DFT results

thermal ALD of RhAl on Al/Rh-terminated RhAl(110) from RhCp(CO)2, then Al(C2H5)3, doses: 10 Pa for 2 s then 100 Pa for 10 s, with 5 s purges by a mean-field microkinetic model on rev-vdW-DF2 (worse than guessing on published processes) (remark: this model missed its lab check; the model has no sink for the precursor's carbon, so any that stays limits growth; no growth of RhAl, with solid C favoured; that may be false, as this functional puts deposition too far uphill; not yet steady) => net number of Al atoms deposited per unit area per cycle at 100 °C 0.00 atoms/nm², net number of Rh atoms deposited per unit area per cycle at 100 °C 0.012 atoms/nm²